Relaxed structures from a DFT study of Sn on Zn's site in Zn4SeS3 (P-43m)

They can include metastable forms and reference structures, such as a clean host or a free molecule. Learned potentials proposed many of the starting structures, and made any amorphous part.

A periodic cell (S18Se6SnZn23, charge -1, net moment 1 μB), relaxed in HSE06:
48
Lattice="-5.4591 -5.4591 5.4591 -5.4591 5.4591 5.4591 -5.4591 0 -10.9182" pbc="T T T"
Zn -6.921 1.362 -6.846
S -7.998 -2.487 -5.758
Se -5.416 0.024 -5.481
S -8.235 2.701 -5.472
Se -10.861 -5.403 -5.411
Zn -6.835 -1.373 -4.052
Zn -9.519 1.394 -4.061
Sn -9.048 -3.693 -3.599
S -10.922 2.698 -2.769
S -5.418 -2.691 -2.713
S -8.189 0.023 -2.724
S -2.684 -0.017 -2.724
S -5.388 2.647 -2.733
S -11.208 -2.497 -2.552
Zn -6.94 -4 -1.473
Zn -12.306 1.361 -1.465
Zn -9.529 -1.367 -1.374
Zn -4.019 -1.386 -1.387
Zn -6.86 1.413 -1.398
Zn -9.564 3.904 -1.321
S -8.197 -2.695 0.037
Se -5.458 -0.004 -0.005
Se -10.945 0.028 0.05
S -8.181 2.646 0.086
Zn -9.45 -4.097 1.399
Zn -12.258 -1.548 1.354
Zn -6.873 -1.374 1.413
Zn -4.065 1.436 1.358
Zn -6.835 4.061 1.379
Zn -9.529 1.375 1.475
S -2.732 0.04 2.643
S -5.491 -2.713 2.721
S -5.454 2.727 2.72
S -8.186 -0.007 2.774
S -13.406 -0.44 2.984
Zn -4.092 -1.324 3.946
Zn -6.816 -4.096 4.093
Zn -9.565 -1.388 4.063
Zn -6.853 1.42 4.067
Zn -4.115 4.089 4.086
S -8.205 -2.717 5.415
Se -10.938 0.047 5.446
Se -5.466 -0.004 5.449
S -8.18 2.733 5.472
Zn -6.972 -1.331 6.815
Zn -9.557 1.431 6.85
Zn -6.812 4.093 6.81
S -8.267 0.037 8.18

A periodic cell (S18Se6SnZn23, charge -2), relaxed in HSE06:
48
Lattice="-5.4591 -5.4591 5.4591 -5.4591 5.4591 5.4591 -5.4591 0 -10.9182" pbc="T T T"
Zn -6.829 1.304 -6.786
S -7.783 -2.286 -5.946
S -8.184 2.695 -5.472
Se -10.895 -0.03 -5.444
Se -5.493 -0.055 -5.317
Zn -9.478 1.404 -4.068
Sn -9.142 -3.673 -3.987
Zn -12.318 3.993 -4.019
Zn -7.038 -1.669 -3.774
S -2.67 0.025 -2.747
S -8.206 0.069 -2.656
S -10.874 2.666 -2.75
S -11.092 -2.547 -2.497
Zn -7.297 -3.588 -1.925
Zn -12.309 1.349 -1.473
Zn -6.826 1.443 -1.39
Zn -3.895 -1.362 -1.338
Zn -9.552 -1.292 -1.283
Zn -9.606 3.964 -1.258
Se -5.423 -0.009 -0.014
S -8.205 -2.665 0.055
Se -10.995 0.067 0.127
S -8.153 2.67 0.076
Zn -4.04 1.443 1.334
Zn -9.485 -4.091 1.37
Zn -6.822 -1.402 1.41
Zn -6.795 4.096 1.362
Zn -12.325 -1.499 1.45
Zn -9.453 1.369 1.477
S -2.707 0.083 2.639
S -10.84 -2.764 2.743
S -5.452 -2.746 2.724
S -5.457 2.685 2.698
S -8.138 -0.043 2.777
S -10.667 2.76 2.817
S -13.565 -0.318 2.948
Zn -4.078 -1.316 3.921
Zn -6.817 -4.089 4.086
Zn -9.574 -1.338 4.118
Zn -6.838 1.395 4.088
Zn -4.101 4.007 4.072
S -8.166 -2.694 5.427
Se -11.037 0.09 5.36
Se -5.57 5.298 5.407
S -8.183 2.649 5.526
Zn -9.606 1.307 6.817
Zn -6.9 -1.385 6.886
S -8.256 -0.015 8.196

A periodic cell (S18Se6SnZn23, charge -4), relaxed in HSE06 with forces of up to 0.10 eV/Å left:
48
Lattice="-5.4591 -5.4591 5.4591 -5.4591 5.4591 5.4591 -5.4591 0 -10.9182" pbc="T T T"
Zn -6.785 -1.324 -9.591
Zn -6.729 1.428 -6.795
S -8.193 -2.556 -5.763
S -8.215 2.742 -5.5
Se -10.895 0.055 -5.448
Se -5.627 -0.113 -5.319
Zn -4.091 1.28 -4.135
Zn -9.433 1.431 -4.02
Sn -9.029 -4.475 -3.587
Zn -7.462 -2.16 -3.59
S -2.674 -0.046 -2.808
S -10.867 2.804 -2.801
S -11.072 -2.527 -2.684
S -8.156 -0.019 -2.707
S -13.629 0.102 -2.669
S -5.29 2.611 -2.734
Zn -9.81 4.722 -1.787
Zn -7.073 -4.026 -1.637
Zn -9.555 -1.375 -1.381
Zn -3.98 -1.371 -1.411
Zn -14.997 -1.332 -1.379
Zn -12.21 1.521 -1.381
Zn -6.812 1.483 -1.423
S -8.213 -2.735 0.021
Se -5.419 -0.016 -0.011
Se -10.87 0.07 0.034
S -8.116 2.573 0.143
Zn -12.843 -0.842 1.11
Zn -4.028 1.433 1.347
Zn -6.792 4.01 1.317
Zn -6.889 -1.384 1.354
Zn -9.433 1.352 1.502
S -2.656 0.109 2.647
S -5.471 -2.64 2.697
S -5.401 2.721 2.727
S -8.138 -0.066 2.828
S -10.774 2.706 2.798
S -12.948 -0.854 3.46
Zn -4.052 -1.224 3.933
Zn -6.925 -3.999 3.955
Zn -9.618 -1.412 4.087
Zn -6.827 1.429 4.058
Se -5.561 -5.37 5.302
S -8.17 -2.67 5.45
Se -10.848 0.089 5.537
S -8.149 2.743 5.474
Zn -6.919 -1.289 6.872
Zn -9.488 1.446 6.918

A periodic cell (S18Se6SnZn23, charge -3, net moment 1 μB), relaxed in HSE06:
48
Lattice="-5.4591 -5.4591 5.4591 -5.4591 5.4591 5.4591 -5.4591 0 -10.9182" pbc="T T T"
Zn -6.782 1.427 -6.8
S -8.199 -2.563 -5.748
Se -10.892 0.049 -5.477
S -8.206 2.776 -5.462
Se -5.644 -0.104 -5.338
Zn -4.075 1.275 -4.186
Zn -9.466 1.421 -4.042
Zn -7.447 -2.102 -3.593
Sn -9.088 -4.376 -3.481
S -2.682 -0.011 -2.819
S -5.326 2.616 -2.762
S -10.91 2.769 -2.813
S -11.056 -2.549 -2.674
S -8.195 0.004 -2.695
S -13.62 0.067 -2.712
Zn -9.869 4.622 -1.798
Zn -7.024 -3.933 -1.608
Zn -9.593 -1.326 -1.352
Zn -3.974 -1.345 -1.418
Zn -12.279 1.5 -1.4
Zn -6.864 1.466 -1.39
S -8.229 -2.685 0.03
Se -5.422 0.013 -0.027
Se -10.967 0.074 0.084
S -8.157 2.618 0.119
Zn -1.338 -1.315 1.305
Zn -4.032 1.449 1.341
Zn -6.804 4.024 1.318
Zn -12.3 -1.445 1.427
Zn -6.874 -1.362 1.359
Zn -9.447 1.37 1.479
S -2.664 0.115 2.635
S -5.455 -2.644 2.672
S -5.4 2.738 2.722
S -8.147 -0.039 2.804
S -10.767 2.75 2.773
S -13.014 -0.754 3.462
Zn -6.888 -4.001 3.941
Zn -4.045 -1.24 3.916
Zn -9.605 -1.372 4.08
Zn -6.83 1.444 4.051
Se -5.53 -5.369 5.306
S -8.181 -2.677 5.408
Se -10.869 0.103 5.515
S -8.157 2.756 5.458
Zn -6.897 -1.322 6.827
Zn -9.478 1.441 6.89
Zn -9.529 -1.32 9.524

A periodic cell (S18Se6SnZn23, charge +2), relaxed in DD-RSH-CAM with forces of up to 0.13 eV/Å left:
48
Lattice="-5.4591 -5.4591 5.4591 -5.4591 5.4591 5.4591 -5.4591 0 -10.9182" pbc="T T T"
Zn -6.91 1.343 -6.813
S -8.154 -2.699 -5.468
Se -10.912 0.011 -5.456
Se -5.452 0.009 -5.459
S -8.187 2.735 -5.458
Sn -9.542 -4.087 -4.088
Zn -9.517 1.397 -4.061
Zn -6.787 -1.34 -3.976
S -10.923 -2.697 -2.701
S -8.183 0.021 -2.731
S -2.722 -0.006 -2.723
S -10.915 2.736 -2.733
S -5.457 2.724 -2.72
Zn -12.268 1.339 -1.457
Zn -4.052 -1.389 -1.39
Zn -6.839 1.401 -1.382
Zn -6.782 -3.984 -1.326
Zn -9.433 -1.337 -1.333
Zn -9.556 4.003 -1.336
S -8.189 -2.735 0.023
Se -10.911 0.013 0.008
Se -5.456 -0.012 -0.002
S -8.175 2.73 -0.002
Zn -9.512 -4.061 1.424
Zn -12.251 -1.454 1.36
Zn -6.855 -1.381 1.405
Zn -9.482 1.399 1.411
Zn -4.095 1.402 1.388
Zn -6.862 4.065 1.403
Zn -1.469 -1.459 1.451
S -5.452 -2.739 2.712
S -8.181 -0.006 2.738
S -2.74 0.004 2.724
S -10.892 2.724 2.727
S -5.469 2.732 2.733
S -13.614 -0.005 2.757
Zn -6.927 -3.983 3.992
Zn -9.517 -1.388 4.048
Zn -4.129 -1.354 4.005
Zn -4.007 3.999 3.99
Zn -6.864 1.396 4.053
Se -5.527 5.397 5.389
S -8.207 -2.735 5.462
Se -10.922 -0.021 5.456
S -8.183 2.726 5.451
Zn -6.913 -1.354 6.784
Zn -9.531 1.399 6.825
S -8.195 0.002 8.175

A periodic cell (S18Se6SnZn23, charge +1, net moment 1 μB), relaxed in DD-RSH-CAM with forces of up to 0.21 eV/Å left:
48
Lattice="-5.4591 -5.4591 5.4591 -5.4591 5.4591 5.4591 -5.4591 0 -10.9182" pbc="T T T"
Zn -6.942 1.349 -6.819
S -8.086 -2.6 -5.645
Se -5.439 0.009 -5.49
S -8.221 2.718 -5.451
Zn -6.813 -1.358 -4.057
Zn -9.527 1.369 -4.069
Sn -9.444 -3.99 -3.984
S -10.906 2.72 -2.764
S -5.476 -2.738 -2.738
S -8.201 -0.022 -2.744
S -2.722 -0.028 -2.736
S -5.434 2.67 -2.733
S -11.105 -2.602 -2.626
Zn -12.271 1.354 -1.477
Zn -6.814 -4.06 -1.359
Zn -9.519 -1.357 -1.359
Zn -4.069 -1.406 -1.407
Zn -6.863 1.373 -1.407
Zn -9.546 3.954 -1.333
S -8.203 -2.744 -0.027
Se -10.94 0.015 0.021
Se -5.469 -0.019 -0.013
S -8.179 2.676 0.026
Zn -9.489 -4.086 1.392
Zn -12.249 -1.504 1.362
Zn -6.887 -1.395 1.373
Zn -9.519 1.383 1.43
Zn -4.094 1.408 1.363
Zn -6.856 4.04 1.394
S -5.492 -2.733 2.697
S -8.194 -0.018 2.731
S -2.745 0.018 2.678
S -5.463 2.72 2.732
S -13.524 -0.194 2.848
Zn -6.899 -4.032 4.016
Zn -9.536 -1.408 4.035
Zn -4.128 -1.343 3.956
Zn -6.868 1.389 4.049
Zn -4.041 4.028 4.025
S -8.213 -2.739 5.433
Se -5.47 -0.011 5.448
S -8.19 2.726 5.444
Se -5.483 5.446 5.432
Se -10.906 -0.027 5.468
Zn -6.961 -1.341 6.793
Zn -9.541 1.418 6.835
Zn -6.892 4.028 6.873
S -8.233 0.022 8.179

A periodic cell (S18Se6SnZn23), relaxed in DD-RSH-CAM:
48
Lattice="-5.4591 -5.4591 5.4591 -5.4591 5.4591 5.4591 -5.4591 0 -10.9182" pbc="T T T"
Zn -6.818 -1.362 -9.531
Zn -6.96 1.342 -6.837
S -8.068 -2.535 -5.79
Se -5.419 0.007 -5.51
S -8.247 2.688 -5.449
Se -10.786 -5.324 -5.334
Zn -6.843 -1.379 -4.132
Zn -9.537 1.34 -4.077
Sn -9.184 -3.753 -3.727
S -8.215 -0.055 -2.753
S -5.4 2.607 -2.751
S -10.902 2.697 -2.79
S -5.508 -2.736 -2.739
S -2.681 -0.04 -2.71
S -11.253 -2.55 -2.612
Zn -12.291 1.359 -1.496
Zn -14.982 -1.365 -1.359
Zn -9.602 -1.384 -1.393
Zn -4.083 -1.407 -1.416
Zn -6.883 1.358 -1.425
Zn -9.546 3.89 -1.323
S -8.218 -2.755 -0.069
Se -10.966 0.015 0.029
Se -5.479 -0.015 -0.01
S -8.176 2.627 0.072
Zn -6.923 -1.403 1.341
Zn -9.441 -4.123 1.378
Zn -12.241 -1.568 1.352
Zn -4.106 1.441 1.36
Zn -6.84 4.033 1.386
Zn -9.553 1.366 1.454
S -2.757 0.038 2.63
S -5.535 -2.729 2.675
S -8.203 -0.025 2.737
S -5.454 2.747 2.765
S -13.465 -0.39 2.903
Zn -4.144 -1.329 3.9
Zn -9.561 -1.426 4.02
Zn -6.826 -4.076 4.086
Zn -12.317 1.321 4.053
Zn -6.872 1.395 4.051
S -8.227 -2.747 5.403
Se -5.493 -0.03 5.432
S -8.165 2.767 5.445
Se -10.887 -0.015 5.469
Zn -7.021 -1.328 6.786
Zn -9.541 1.463 6.829
S -8.28 0.05 8.172

A periodic cell (S18Se6SnZn23, charge -1, net moment 1 μB), relaxed in DD-RSH-CAM:
48
Lattice="-5.4591 -5.4591 5.4591 -5.4591 5.4591 5.4591 -5.4591 0 -10.9182" pbc="T T T"
Zn -6.92 1.355 -6.849
S -8.008 -2.495 -5.752
Se -5.42 0.021 -5.477
S -8.237 2.7 -5.479
Se -10.841 -5.384 -5.391
Zn -9.518 1.396 -4.061
Zn -12.265 4.098 -4.108
Zn -6.84 -1.38 -4.046
Sn -9.043 -3.686 -3.596
S -10.928 2.696 -2.769
S -5.415 -2.69 -2.71
S -8.189 0.026 -2.724
S -2.678 -0.018 -2.718
S -5.386 2.646 -2.735
S -11.203 -2.507 -2.564
Zn -6.944 -3.996 -1.478
Zn -12.309 1.354 -1.465
Zn -9.524 -1.373 -1.38
Zn -4.017 -1.384 -1.382
Zn -6.862 1.419 -1.4
Zn -9.569 3.9 -1.317
S -8.197 -2.696 0.039
Se -10.943 0.025 0.047
Se -5.461 -0.001 -0.005
S -8.181 2.646 0.09
Zn -12.256 -1.551 1.348
Zn -9.446 -4.102 1.4
Zn -6.873 -1.372 1.413
Zn -4.067 1.439 1.357
Zn -6.833 4.064 1.376
Zn -9.53 1.372 1.477
S -2.734 0.037 2.639
S -5.495 -2.716 2.721
S -5.454 2.731 2.722
S -8.184 -0.006 2.778
S -13.414 -0.438 2.976
Zn -4.096 -1.325 3.944
Zn -6.81 -4.098 4.1
Zn -9.57 -1.385 4.061
Zn -6.85 1.422 4.069
Zn -4.117 4.093 4.091
S -8.208 -2.719 5.409
Se -10.942 0.054 5.441
Se -5.464 -0.005 5.45
S -8.174 2.736 5.475
Zn -6.975 -1.332 6.809
Zn -9.557 1.434 6.847
S -8.272 0.033 8.177

A periodic cell (S18Se6SnZn23, charge -2), relaxed in DD-RSH-CAM:
48
Lattice="-5.4591 -5.4591 5.4591 -5.4591 5.4591 5.4591 -5.4591 0 -10.9182" pbc="T T T"
Zn -6.832 1.288 -6.788
S -7.743 -2.257 -5.979
S -8.185 2.694 -5.486
Se -10.895 -0.032 -5.444
Se -5.476 -0.038 -5.298
Zn -9.467 1.399 -4.077
Sn -9.104 -3.655 -4.006
Zn -12.324 3.987 -4.001
Zn -7.009 -1.651 -3.792
S -10.874 2.646 -2.757
S -2.666 0.032 -2.732
S -8.199 0.069 -2.658
S -11.083 -2.573 -2.507
Zn -7.259 -3.655 -1.886
Zn -12.318 1.335 -1.478
Zn -6.83 1.448 -1.389
Zn -3.889 -1.363 -1.329
Zn -9.545 -1.307 -1.299
Zn -9.629 3.943 -1.249
Se -5.426 -0.011 -0.012
S -8.199 -2.664 0.052
Se -10.997 0.059 0.12
S -8.158 2.669 0.079
Zn -4.047 1.455 1.325
Zn -9.471 -4.073 1.389
Zn -12.338 -1.499 1.445
Zn -6.818 -1.406 1.417
Zn -6.809 4.105 1.36
Zn -9.46 1.364 1.475
S -2.721 0.092 2.628
S -10.848 -2.751 2.748
S -5.451 -2.751 2.736
S -5.463 2.701 2.692
S -8.132 -0.037 2.776
S -10.67 2.761 2.82
S -13.618 -0.328 2.923
Zn -4.076 -1.314 3.923
Zn -6.807 -4.09 4.113
Zn -9.58 -1.321 4.11
Zn -6.835 1.406 4.088
Zn -4.112 4.017 4.083
Se -11.064 0.106 5.343
S -8.173 -2.68 5.42
Se -5.56 5.304 5.447
S -8.185 2.643 5.535
Zn -9.621 1.307 6.812
Zn -6.896 -1.392 6.888
S -8.271 -0.024 8.187

A periodic cell (S18Se6SnZn23, charge -4), relaxed in DD-RSH-CAM:
48
Lattice="-5.4591 -5.4591 5.4591 -5.4591 5.4591 5.4591 -5.4591 0 -10.9182" pbc="T T T"
Zn -6.761 -1.302 -9.584
Zn -6.711 1.405 -6.808
S -8.242 -2.592 -5.765
Se -10.901 0.071 -5.453
S -8.213 2.729 -5.516
Se -5.644 -0.153 -5.305
Zn -4.092 1.254 -4.15
Zn -9.422 1.423 -4.018
Zn -7.421 -2.138 -3.63
Sn -8.994 -4.487 -3.542
S -2.676 -0.039 -2.802
S -10.871 2.785 -2.799
S -11.071 -2.55 -2.727
S -8.153 -0.029 -2.703
S -13.624 0.097 -2.672
Zn -9.8 4.68 -1.767
Zn -7.019 -4.061 -1.578
Zn -9.555 -1.407 -1.405
Zn -3.981 -1.358 -1.401
Zn -14.999 -1.311 -1.364
Zn -12.218 1.508 -1.366
Zn -6.832 1.517 -1.445
S -8.216 -2.742 0.022
Se -10.87 0.04 0.028
Se -5.433 0.015 -0.027
S -8.15 2.571 0.152
Zn -12.825 -0.887 1.142
Zn -6.899 -1.367 1.338
Zn -4.029 1.444 1.348
Zn -6.808 4.018 1.304
Zn -9.454 1.336 1.508
S -2.659 0.113 2.645
S -10.753 -2.842 2.677
S -5.481 -2.62 2.689
S -5.404 2.742 2.723
S -8.137 -0.056 2.83
S -10.775 2.708 2.813
S -12.932 -0.885 3.487
Zn -4.061 -1.21 3.931
Zn -6.927 -3.986 3.955
Zn -9.646 -1.398 4.061
Zn -6.831 1.451 4.055
Se -5.538 -5.324 5.328
S -8.195 -2.655 5.43
S -8.14 2.764 5.485
Se -10.831 0.113 5.558
Zn -6.928 -1.286 6.853
Zn -9.47 1.476 6.938

A periodic cell (S18Se6SnZn23, charge -3, net moment 1 μB), relaxed in DD-RSH-CAM with forces of up to 0.10 eV/Å left:
48
Lattice="-5.4591 -5.4591 5.4591 -5.4591 5.4591 5.4591 -5.4591 0 -10.9182" pbc="T T T"
Zn -6.768 1.406 -6.804
S -8.264 -2.615 -5.753
S -8.213 2.766 -5.479
Se -5.667 -0.144 -5.32
Zn -4.082 1.243 -4.197
Zn -9.459 1.413 -4.041
Zn -7.398 -2.07 -3.657
Sn -9.062 -4.381 -3.413
S -2.682 -0.01 -2.814
S -5.316 2.606 -2.779
S -10.91 2.761 -2.811
S -11.06 -2.558 -2.695
S -8.194 -0.009 -2.694
S -13.618 0.063 -2.723
Zn -9.837 4.578 -1.76
Zn -6.97 -3.973 -1.548
Zn -9.595 -1.345 -1.366
Zn -3.978 -1.33 -1.407
Zn -12.284 1.494 -1.4
Zn -6.884 1.49 -1.404
S -8.24 -2.698 0.031
Se -5.442 0.033 -0.033
Se -10.967 0.063 0.079
S -8.201 2.619 0.12
Zn -6.89 -1.355 1.348
Zn -1.308 -1.292 1.306
Zn -4.033 1.459 1.34
Zn -6.822 4.026 1.302
Zn -12.304 -1.461 1.415
Zn -9.47 1.361 1.493
S -2.66 0.122 2.63
S -5.466 -2.625 2.666
S -5.405 2.757 2.713
S -8.151 -0.033 2.804
S -10.778 2.753 2.795
S -12.977 -0.788 3.471
Zn -6.885 -3.996 3.942
Zn -4.048 -1.228 3.905
Zn -6.837 1.464 4.041
Zn -9.623 -1.363 4.065
Se -5.497 -5.32 5.334
S -8.193 -2.669 5.394
Se -5.437 0.064 5.427
Se -10.846 0.122 5.539
S -8.143 2.779 5.463
Zn -6.898 -1.319 6.806
Zn -9.46 1.474 6.907
Zn -9.535 -1.299 9.531
